Calculated properties

Q: What does PET-OMAD-S (machine-learned potential) give for Ti substituting for Sc (site 2 of 3) in Sc5Ir3 [P-1] (1 in 20)?
A: The substitutional energy is 0.58 eV.

Task: estimate the r2SCAN+D3(BJ) result for a neutral Se vacancy (site 2 of 3) in InGaSeTe [P3m1] (36-atom cell, from the pure elements).
Answer: defect formation enthalpy ΔHf 3.31 eV